formula	symmetry	system	method	remark	result
GaN	P6_3mc, no. 186	1/3[-12-10](10-10) slip, slip plane in the smaller of the interplanar spacings, 0.92 Å	PBEsol on r²SCAN geometries	not checked against measurements	unstable stacking fault energy γ_usf with relaxation only normal to the slip plane 2998 mJ/m²
HfZrO4	Pc	Al on Hf's site next to a vacancy of O, an ordered alloy, in its lowest form at each charge	DD-r²SCAN	not checked against measurements	lowest principal value of the elastic dipole tensor for q = -1, EF = E_VBM (positive = expansive) -14.3 eV; intermediate principal value of the elastic dipole tensor (positive = expansive) for charge state -1, Fermi level at the VBM -10.8 eV; largest principal value of the elastic dipole tensor in charge state -1 with the Fermi level at the VBM (positive for lattice expansion) -0.2 eV
gas-phase reaction Ge(NHtBu)4 → Ge(NH2)(NHtBu)3 + Me2C=CH2	-	-	PBE0-D3(BJ)	not checked against measurements	reaction enthalpy at 298 K 63.6 kJ/mol; ΔrS(298 K, 1 bar) 197 J/(mol K)
AlHCl(ads) → AlH(ads) + Cl(ads) on the W(110) surface	-	-	RPBE//rev-vdW-DF2	-	Ea from the adsorbed reactant 0.91 eV